[MEAM (force field)] CoNi2 (Immm), (0 0 1) slab, 14.7 Å thick film: surface energy = 2.02 J/m²